{"compound": "amorphous oxide with a metal composition of In:Ga:Zn = 3:1:1", "system": "O atom (bonded to 2 Ga and 1 Zn; 2.88 Å from the defect) at an O vacancy with one H 2.2 Å away (charge -1; as H on metal; the missing O was bonded to 4 In; the metals nearest to the vacant site are In at 1.8 Å, In at 2.0 Å, In at 2.4 Å, In at 2.6 Å and In at 3.7 Å)", "method": "r2SCAN", "remark": "not checked against measurements; a learned potential made the glass; it may ionize in a larger cell; metals trap two of the electrons, and in HSE06 such forms are almost never as stable as charge +1; without the cell's charged background, about 0.2 eV higher per unit of positive charge; with the core hole its sign may differ", "initial-state O 1s binding energy relative to the average for oxygen in the defect-free film [eV]": 0.04, "change in the atom's initial-state O 1s binding energy on introducing the defect [eV]": -0.07}
{"compound": "amorphous oxide with a metal composition of In:Ga:Zn = 1:4:1", "system": "O atom (bonded to 3 Ga; 3.69 Å from the defect) at an O vacancy (charge 0; the missing O was bonded to 2 Ga and 1 Zn; nearest metals Ga at 1.5 Å, Ga at 1.6 Å, Zn at 2.7 Å, Ga at 3.0 Å and Ga at 3.5 Å)", "method": "r2SCAN", "remark": "not checked against measurements; a learned potential made the glass; with the core hole its sign may differ", "initial-state O 1s binding energy relative to the average for oxygen in the defect-free film [eV]": 0.68, "change in the atom's initial-state O 1s binding energy on introducing the defect [eV]": -0.03}
{"compound": "a-InZnO (In:Zn = 5:1)", "system": "O atom (neighbours In at 2.17 Å (which has 5 O), In at 2.20 Å (5 O), In at 2.29 Å (5 O), In at 2.45 Å (5 O); 2.4 Å from the defect) at an O vacancy (charge +2; the missing O was bonded to 3 In; nearest metals In at 2.5 Å, In at 2.6 Å, In at 2.6 Å, In at 3.4 Å and In at 3.4 Å)", "method": "r2SCAN", "remark": "not checked against measurements; a learned potential made the glass; without the cell's charged background, about 0.2 eV higher per unit of positive charge; with the core hole its sign may differ", "initial-state O 1s binding energy relative to the average for oxygen in the defect-free film [eV]": 0.98, "change in the atom's initial-state O 1s binding energy on introducing the defect [eV]": 0.69}
{"compound": "amorphous oxide with a metal composition of In:Ga:Zn = 1:1:2", "system": "O atom (bonded to 1 In, 1 Ga and 1 Zn; 2.96 Å from the defect) at an O vacancy (charge +2; the missing O was bonded to 1 Ga and 2 Zn; nearest metals Zn at 2.4 Å, Zn at 2.5 Å, Ga at 3.0 Å, Zn at 3.1 Å and Ga at 3.3 Å)", "method": "r2SCAN", "remark": "not checked against measurements; a learned potential made the glass; without the cell's charged background, about 0.2 eV higher per unit of positive charge; with the core hole its sign may differ", "initial-state O 1s binding energy relative to the average for oxygen in the defect-free film [eV]": -0.02, "change in the atom's initial-state O 1s binding energy on introducing the defect [eV]": 0.20}
{"compound": "a-InGaO (In:Ga = 2:1)", "system": "O atom (bonded to 2 In and 2 Ga; 2.52 Å from the defect) at interstitial H (charge -1; as H on metal; nearest metals Ga at 1.7 Å, In at 1.9 Å, In at 2.9 Å, In at 3.2 Å and Ga at 3.6 Å)", "method": "r2SCAN", "remark": "not checked against measurements; a learned potential made the glass; usually not the lowest form at this charge; without the cell's charged background, about 0.2 eV higher per unit of positive charge; with the core hole its sign may differ", "initial-state O 1s binding energy relative to the average for oxygen in the defect-free film [eV]": 0.55, "change in the atom's initial-state O 1s binding energy on introducing the defect [eV]": 0.07}
{"compound": "amorphous oxide with a metal composition of In:Ga:Zn = 1:2:1", "system": "O atom (of a hydroxyl; neighbours Ga at 1.96 Å (which has 5 O), Ga at 2.22 Å (5 O), In at 2.29 Å (4 O); H at 0.972 Å; 0.97 Å from the defect) at interstitial H (charge -1; as a hydroxyl; nearest metals Ga at 2.5 Å, Ga at 2.5 Å, Ga at 2.8 Å, In at 2.8 Å and In at 3.0 Å)", "method": "r2SCAN", "remark": "not checked against measurements; a learned potential made the glass; it may ionize in a larger cell; metals trap two of the electrons, and in HSE06 such forms are almost never as stable as charge +1; includes a lasting rearrangement of the glass; without the cell's charged background, about 0.2 eV higher per unit of positive charge; with the core hole its sign may differ", "initial-state O 1s binding energy relative to the average for oxygen in the defect-free film [eV]": 1.11, "change in the atom's initial-state O 1s binding energy on introducing the defect [eV]": 1.35}
{"compound": "a-GaZnO (Ga:Zn = 1:1)", "system": "O atom (bonded to 1 Ga and 3 Zn; 3.76 Å from the defect) at interstitial H (charge -1; as H on metal; nearest metals Zn at 1.7 Å, Zn at 1.7 Å, Ga at 3.1 Å, Ga at 3.2 Å and Ga at 3.4 Å)", "method": "r2SCAN", "remark": "not checked against measurements; a learned potential made the glass; usually not the lowest form at this charge; without the cell's charged background, about 0.2 eV higher per unit of positive charge; with the core hole its sign may differ", "initial-state O 1s binding energy relative to the average for oxygen in the defect-free film [eV]": -0.48, "change in the atom's initial-state O 1s binding energy on introducing the defect [eV]": -0.15}
{"compound": "a-InGaO (In:Ga = 1:1)", "system": "O atom (bonded to 1 In and 2 Ga; 2.86 Å from the defect) at interstitial H (charge +1; as a hydroxyl; nearest metals Ga at 2.5 Å, In at 2.6 Å, In at 2.9 Å, Ga at 3.1 Å and Ga at 3.2 Å)", "method": "r2SCAN", "remark": "not checked against measurements; a learned potential made the glass; without the cell's charged background, about 0.2 eV higher per unit of positive charge; with the core hole its sign may differ", "initial-state O 1s binding energy relative to the average for oxygen in the defect-free film [eV]": -0.45, "change in the atom's initial-state O 1s binding energy on introducing the defect [eV]": 0.01}
{"compound": "amorphous Ga-Zn oxide (Ga:Zn = 1:5)", "system": "O atom (bonded to 4 Zn; 3.01 Å from the defect) at interstitial H (charge -1; as H on metal; nearest metals Zn at 1.6 Å, Zn at 1.7 Å, Zn at 3.1 Å, Zn at 3.5 Å and Ga at 3.5 Å)", "method": "r2SCAN", "remark": "not checked against measurements; a learned potential made the glass; usually not the lowest form at this charge; includes a lasting rearrangement of the glass; without the cell's charged background, about 0.2 eV higher per unit of positive charge; with the core hole its sign may differ", "initial-state O 1s binding energy relative to the average for oxygen in the defect-free film [eV]": -0.31, "change in the atom's initial-state O 1s binding energy on introducing the defect [eV]": 0.14}
{"compound": "a-GaZnO (Ga:Zn = 2:1)", "system": "O atom (bonded to 2 Ga and 1 Zn; 3.63 Å from the defect) at interstitial H (charge -1; as H on metal; nearest metals Ga at 1.7 Å, Zn at 1.8 Å, Ga at 2.2 Å, Zn at 3.0 Å and Ga at 3.1 Å)", "method": "r2SCAN", "remark": "not checked against measurements; a learned potential made the glass; usually not the lowest form at this charge; without the cell's charged background, about 0.2 eV higher per unit of positive charge; with the core hole its sign may differ", "initial-state O 1s binding energy relative to the average for oxygen in the defect-free film [eV]": -0.45, "change in the atom's initial-state O 1s binding energy on introducing the defect [eV]": -0.26}
{"compound": "a-GaZnO (Ga:Zn = 5:1)", "system": "O atom (bonded to 3 Ga; 2.77 Å from the defect) at interstitial H (charge -1; as H on metal; nearest metals Ga at 1.6 Å, Ga at 1.7 Å, Ga at 2.8 Å, Ga at 3.0 Å and Ga at 3.1 Å)", "method": "r2SCAN", "remark": "not checked against measurements; a learned potential made the glass; usually not the lowest form at this charge; without the cell's charged background, about 0.2 eV higher per unit of positive charge; with the core hole its sign may differ", "initial-state O 1s binding energy relative to the average for oxygen in the defect-free film [eV]": -0.39, "change in the atom's initial-state O 1s binding energy on introducing the defect [eV]": -0.05}
{"compound": "amorphous oxide with a metal composition of In:Ga:Zn = 5:1:6", "system": "O atom (bonded to 2 In, 1 Ga and 1 Zn; 2.63 Å from the defect) at interstitial H (charge -1; as a hydroxyl; nearest metals In at 2.6 Å, In at 2.6 Å, In at 2.6 Å, Ga at 2.7 Å and Zn at 2.9 Å)", "method": "r2SCAN", "remark": "not checked against measurements; a learned potential made the glass; it may ionize in a larger cell; metals trap two of the electrons, and in HSE06 such forms are almost never as stable as charge +1; includes a lasting rearrangement of the glass; without the cell's charged background, about 0.2 eV higher per unit of positive charge; with the core hole its sign may differ", "initial-state O 1s binding energy relative to the average for oxygen in the defect-free film [eV]": 0.27, "change in the atom's initial-state O 1s binding energy on introducing the defect [eV]": -0.12}
{"compound": "amorphous oxide with a metal composition of In:Ga:Zn = 5:1:3", "system": "O atom (bonded to 4 In; 3.20 Å from the defect) at interstitial H (charge -1; as a hydroxyl; nearest metals In at 2.5 Å, In at 2.6 Å, In at 2.6 Å, Ga at 2.7 Å and Zn at 3.0 Å)", "method": "r2SCAN", "remark": "not checked against measurements; a learned potential made the glass; it may ionize in a larger cell; metals trap two of the electrons, and in HSE06 such forms are almost never as stable as charge +1; without the cell's charged background, about 0.2 eV higher per unit of positive charge; with the core hole its sign may differ", "initial-state O 1s binding energy relative to the average for oxygen in the defect-free film [eV]": 0.63, "change in the atom's initial-state O 1s binding energy on introducing the defect [eV]": 0.33}
{"compound": "a-Ga2O3", "system": "O atom (bonded to 3 Ga; 2.66 Å from the defect) (the lower in shift of 2 such) at an O vacancy holding one H (charge -1; as H on metal; the missing O was bonded to 3 Ga; nearest metals Ga at 1.5 Å, Ga at 1.8 Å, Ga at 2.2 Å, Ga at 3.3 Å and Ga at 3.4 Å)", "method": "r2SCAN", "remark": "not checked against measurements; a learned potential made the glass; metals trap two of the electrons; without the cell's charged background, about 0.2 eV higher per unit of positive charge; with the core hole its sign may differ", "initial-state O 1s binding energy relative to the average for oxygen in the defect-free film [eV]": -0.04, "change in the atom's initial-state O 1s binding energy on introducing the defect [eV]": -0.05}
{"compound": "amorphous oxide with a metal composition of In:Ga:Zn = 2:3:1", "system": "O atom (bonded to 2 Ga and 2 Zn; to 2 Ga and 1 Zn without the defect; 2.54 Å from the defect) at interstitial H (charge -1; as H on metal; nearest metals Ga at 1.5 Å, Ga at 2.5 Å, Ga at 2.7 Å, In at 2.9 Å and In at 3.2 Å)", "method": "r2SCAN", "remark": "not checked against measurements; a learned potential made the glass; usually not the lowest form at this charge; without the cell's charged background, about 0.2 eV higher per unit of positive charge; with the core hole its sign may differ", "initial-state O 1s binding energy relative to the average for oxygen in the defect-free film [eV]": -0.41, "change in the atom's initial-state O 1s binding energy on introducing the defect [eV]": -0.31}
{"compound": "amorphous oxide with a metal composition of In:Ga:Zn = 3:2:1", "system": "O atom (bonded to 3 In and 1 Ga; 2.40 Å from the defect) at an O vacancy (charge +2; the missing O was bonded to 2 In, 1 Ga and 1 Zn; nearest metals In at 2.3 Å, In at 2.3 Å, Ga at 2.3 Å, Zn at 2.4 Å and Ga at 3.6 Å)", "method": "r2SCAN", "remark": "not checked against measurements; a learned potential made the glass; includes a lasting rearrangement of the glass; without the cell's charged background, about 0.2 eV higher per unit of positive charge; with the core hole its sign may differ", "initial-state O 1s binding energy relative to the average for oxygen in the defect-free film [eV]": 0.56, "change in the atom's initial-state O 1s binding energy on introducing the defect [eV]": 0.26}
{"compound": "a-InGaO (In:Ga = 3:1)", "system": "O atom (bonded to 3 In and 1 Ga; 3.43 Å from the defect) at an O vacancy holding one H (charge -1; as H on metal; the missing O was bonded to 3 In and 1 Ga; nearest metals In at 1.9 Å, In at 2.0 Å, Ga at 2.1 Å, In at 2.7 Å and Ga at 3.7 Å)", "method": "r2SCAN", "remark": "not checked against measurements; a learned potential made the glass; it may ionize in a larger cell; metals trap two of the electrons, and in HSE06 such forms are almost never as stable as charge +1; without the cell's charged background, about 0.2 eV higher per unit of positive charge; with the core hole its sign may differ", "initial-state O 1s binding energy relative to the average for oxygen in the defect-free film [eV]": 0.34, "change in the atom's initial-state O 1s binding energy on introducing the defect [eV]": 0.05}
{"compound": "low-density amorphous InGaZnO4 (5.53 g/cm³)", "system": "O atom (neighbours Ga at 1.93 Å (which has 4 O), Zn at 2.01 Å (4 O), Zn at 2.08 Å (4 O), In at 2.18 Å (5 O); 2.56 Å from the defect) at an O vacancy holding two H (charge 0; as two H on metals; the missing O was bonded to 3 In and 1 Ga; nearest metals Ga at 1.9 Å, In at 2.3 Å, In at 2.4 Å, In at 2.8 Å and Zn at 3.3 Å)", "method": "r2SCAN", "remark": "not checked against measurements; a learned potential made the glass; includes a lasting rearrangement of the glass; with the core hole its sign may differ", "initial-state O 1s binding energy relative to the average for oxygen in the defect-free film [eV]": -0.18, "change in the atom's initial-state O 1s binding energy on introducing the defect [eV]": -0.80}
{"compound": "a-InZnO (In:Zn = 1:2)", "system": "O atom (bonded to 1 In and 3 Zn; 3.26 Å from the defect) at interstitial H (charge -1; as H on metal; nearest metals Zn at 1.7 Å, In at 2.0 Å, Zn at 2.7 Å, In at 2.8 Å and Zn at 2.9 Å)", "method": "r2SCAN", "remark": "not checked against measurements; a learned potential made the glass; usually not the lowest form at this charge; includes a lasting rearrangement of the glass; without the cell's charged background, about 0.2 eV higher per unit of positive charge; with the core hole its sign may differ", "initial-state O 1s binding energy relative to the average for oxygen in the defect-free film [eV]": 0.12, "change in the atom's initial-state O 1s binding energy on introducing the defect [eV]": 0.18}
{"compound": "a-InZnO (In:Zn = 2:1)", "system": "O atom (bonded to 1 In and 3 Zn; 3.73 Å from the defect) at two interstitial H from a split H2 (charge 0; as one H on metal and a hydroxyl; the metals nearest to either H are Zn at 1.7 Å, In at 2.1 Å, In at 2.6 Å, In at 2.8 Å and In at 2.9 Å)", "method": "r2SCAN", "remark": "not checked against measurements; a learned potential made the glass; with the core hole its sign may differ", "initial-state O 1s binding energy relative to the average for oxygen in the defect-free film [eV]": -0.16, "change in the atom's initial-state O 1s binding energy on introducing the defect [eV]": 0.08}
{"compound": "amorphous In-Ga-Zn oxide (In:Ga:Zn = 2:1:3)", "system": "O atom (bonded to 1 In, 1 Ga and 2 Zn; 3.22 Å from the defect) at interstitial H (charge +1; as a hydroxyl; nearest metals Zn at 2.4 Å, Zn at 2.5 Å, In at 2.5 Å, Ga at 2.7 Å and In at 2.7 Å)", "method": "r2SCAN", "remark": "not checked against measurements; a learned potential made the glass; includes a lasting rearrangement of the glass; without the cell's charged background, about 0.2 eV higher per unit of positive charge; with the core hole its sign may differ", "initial-state O 1s binding energy relative to the average for oxygen in the defect-free film [eV]": 0.21, "change in the atom's initial-state O 1s binding energy on introducing the defect [eV]": 0.01}
{"compound": "amorphous In-Ga-Zn oxide (In:Ga:Zn = 1:3:6)", "system": "O atom (bonded to 2 In and 2 Zn; 3.22 Å from the defect) at interstitial H (charge +1; as a hydroxyl; nearest metals Zn at 2.4 Å, Zn at 2.4 Å, Zn at 2.5 Å, Ga at 2.6 Å and Zn at 2.6 Å)", "method": "r2SCAN", "remark": "not checked against measurements; a learned potential made the glass; without the cell's charged background, about 0.2 eV higher per unit of positive charge; with the core hole its sign may differ", "initial-state O 1s binding energy relative to the average for oxygen in the defect-free film [eV]": 0.16, "change in the atom's initial-state O 1s binding energy on introducing the defect [eV]": -0.27}
{"compound": "a-InGaO (In:Ga = 1:2)", "system": "O atom (bonded to 1 In and 3 Ga; 3.48 Å from the defect) at an O vacancy (charge +2; the missing O was bonded to 1 In and 2 Ga; nearest metals Ga at 1.7 Å, Ga at 2.0 Å, In at 2.5 Å, Ga at 3.0 Å and Ga at 3.0 Å)", "method": "r2SCAN", "remark": "not checked against measurements; a learned potential made the glass; without the cell's charged background, about 0.2 eV higher per unit of positive charge; with the core hole its sign may differ", "initial-state O 1s binding energy relative to the average for oxygen in the defect-free film [eV]": -0.12, "change in the atom's initial-state O 1s binding energy on introducing the defect [eV]": -0.03}
{"compound": "amorphous oxide with a metal composition of In:Ga:Zn = 4:1:1", "system": "O atom (bonded to 2 In and 1 Ga; 3.20 Å from the defect) at interstitial H (charge -1; as a hydroxyl; nearest metals Ga at 2.4 Å, In at 2.7 Å, In at 2.7 Å, In at 2.9 Å and In at 3.1 Å)", "method": "r2SCAN", "remark": "not checked against measurements; a learned potential made the glass; metals trap two of the electrons, and in HSE06 such forms are almost never as stable as charge +1; includes a lasting rearrangement of the glass; without the cell's charged background, about 0.2 eV higher per unit of positive charge; with the core hole its sign may differ", "initial-state O 1s binding energy relative to the average for oxygen in the defect-free film [eV]": 0.48, "change in the atom's initial-state O 1s binding energy on introducing the defect [eV]": 0.16}
{"compound": "amorphous In-Ga-Zn oxide (In:Ga:Zn = 2:1:2)", "system": "O atom (bonded to 3 In and 1 Ga; 3.60 Å from the defect) at interstitial H (charge -1; as a hydroxyl; nearest metals Zn at 2.6 Å, In at 2.6 Å, In at 2.9 Å, In at 2.9 Å and In at 3.0 Å)", "method": "r2SCAN", "remark": "not checked against measurements; a learned potential made the glass; it may ionize in a larger cell; metals trap two of the electrons, and in HSE06 such forms are almost never as stable as charge +1; without the cell's charged background, about 0.2 eV higher per unit of positive charge; with the core hole its sign may differ", "initial-state O 1s binding energy relative to the average for oxygen in the defect-free film [eV]": -0.19, "change in the atom's initial-state O 1s binding energy on introducing the defect [eV]": -0.17}
{"compound": "amorphous In-Zn oxide (In:Zn = 1:5)", "system": "O atom (bonded to 1 In and 3 Zn; to 4 Zn without the defect; 1.91 Å from the defect) at interstitial H (charge -1; as a hydroxyl; nearest metals Zn at 2.3 Å, Zn at 2.3 Å, Zn at 2.6 Å, In at 2.6 Å and In at 2.6 Å)", "method": "r2SCAN", "remark": "not checked against measurements; a learned potential made the glass; metals trap two of the electrons, and in HSE06 such forms are almost never as stable as charge +1; without the cell's charged background, about 0.2 eV higher per unit of positive charge; with the core hole its sign may differ", "initial-state O 1s binding energy relative to the average for oxygen in the defect-free film [eV]": 0.42, "change in the atom's initial-state O 1s binding energy on introducing the defect [eV]": 0.34}
{"compound": "amorphous In-Ga-Zn oxide (In:Ga:Zn = 10:1:1)", "system": "O atom (of a hydroxyl; neighbours In at 2.30 Å (which has 6 O), In at 2.31 Å (6 O); H at 0.975 Å; 0.98 Å from the defect) at interstitial H (charge -1; as a hydroxyl; nearest metals In at 2.7 Å, In at 2.8 Å, Zn at 2.9 Å, In at 3.2 Å and In at 3.3 Å)", "method": "r2SCAN", "remark": "not checked against measurements; a learned potential made the glass; it may ionize in a larger cell; metals trap two of the electrons, and in HSE06 such forms are almost never as stable as charge +1; without the cell's charged background, about 0.2 eV higher per unit of positive charge; with the core hole its sign may differ", "initial-state O 1s binding energy relative to the average for oxygen in the defect-free film [eV]": 0.36, "change in the atom's initial-state O 1s binding energy on introducing the defect [eV]": 0.33}
{"compound": "a-InZnO (In:Zn = 1:3)", "system": "O atom (bonded to 3 In and 1 Zn; 2.75 Å from the defect) at interstitial H (charge +1; as a hydroxyl; nearest metals Zn at 2.2 Å, Zn at 2.5 Å, In at 2.7 Å, In at 2.8 Å and Zn at 2.8 Å)", "method": "r2SCAN", "remark": "not checked against measurements; a learned potential made the glass; without the cell's charged background, about 0.2 eV higher per unit of positive charge; with the core hole its sign may differ", "initial-state O 1s binding energy relative to the average for oxygen in the defect-free film [eV]": 0.14, "change in the atom's initial-state O 1s binding energy on introducing the defect [eV]": 0.09}
{"compound": "a-GaZnO (Ga:Zn = 1:2)", "system": "O atom (bonded to 1 Ga and 3 Zn; 2.95 Å from the defect) at an O vacancy (charge 0; the missing O was bonded to 1 Ga and 2 Zn; nearest metals Ga at 1.5 Å, Zn at 1.5 Å, Zn at 1.9 Å, Ga at 3.0 Å and Zn at 3.3 Å)", "method": "r2SCAN", "remark": "not checked against measurements; a learned potential made the glass; with the core hole its sign may differ", "initial-state O 1s binding energy relative to the average for oxygen in the defect-free film [eV]": 0.72, "change in the atom's initial-state O 1s binding energy on introducing the defect [eV]": 0.28}
{"compound": "amorphous oxide with a metal composition of In:Ga:Zn = 1:3:2", "system": "O atom (bonded to 1 Ga and 2 Zn; to 1 Ga and 3 Zn without the defect; 2.96 Å from the defect) at an O vacancy holding one H (charge +1; as H on metal; the missing O was bonded to 1 Ga and 3 Zn; nearest metals Zn at 1.9 Å, Zn at 1.9 Å, Ga at 2.4 Å, Zn at 3.0 Å and Ga at 3.4 Å)", "method": "r2SCAN", "remark": "not checked against measurements; a learned potential made the glass; without the cell's charged background, about 0.2 eV higher per unit of positive charge; with the core hole its sign may differ", "initial-state O 1s binding energy relative to the average for oxygen in the defect-free film [eV]": -0.21, "change in the atom's initial-state O 1s binding energy on introducing the defect [eV]": -0.46}
{"compound": "amorphous oxide with a metal composition of In:Ga:Zn = 2:1:1", "system": "O atom (bonded to 2 In, 1 Ga and 1 Zn; 3.33 Å from the defect) at an O vacancy with one H 3.4 Å away (charge -1; as H on metal; the missing O was bonded to 3 In and 1 Zn; the metals nearest to the vacant site are Ga at 1.6 Å, In at 1.7 Å, In at 2.4 Å, Zn at 3.0 Å and In at 3.6 Å)", "method": "r2SCAN", "remark": "not checked against measurements; a learned potential made the glass; metals trap two of the electrons, and in HSE06 such forms are almost never as stable as charge +1; without the cell's charged background, about 0.2 eV higher per unit of positive charge; with the core hole its sign may differ", "initial-state O 1s binding energy relative to the average for oxygen in the defect-free film [eV]": 0.83, "change in the atom's initial-state O 1s binding energy on introducing the defect [eV]": 0.24}